According to DFT-r2SCAN, CoGe<sub>4</sub>Rh<sub>2</sub> (space group #12) has a mean net atomic charge of Co from Bader analysis of -0.24 e, a mean net atomic charge of Rh from Bader analysis of -0.51 e and a mean net atomic charge of Ge from Bader analysis of 0.32 e.